When Bi on a lattice site paired with H in an interstitial position in Si (elemental silicon) is calculated with HSE06, the net spin moment (charge 0) is 0 μB.
We ran HSE06 on N on As's site in zinc-blende GaAs (F-43m) and found that its net spin moment (charge 0) is 0 μB.
We ran HSE06 on Ag on Cd's site next to As on Te's site in zinc-blende CdTe (F-43m) and found that its net spin moment (charge +2) is 0 μB, its net spin moment (charge -1) is 1 μB and its net spin moment (charge -2) is 0 μB.
We ran HSE06 on a La-for-Hf substitution paired with a Mg-for-Hf substitution in HfO2 (hafnium(IV) oxide) (Pca21, #29) and found that its net spin moment (charge 0) is 1 μB, its net spin moment (charge -1) is 0 μB and its net spin moment (charge -3) is 0 μB.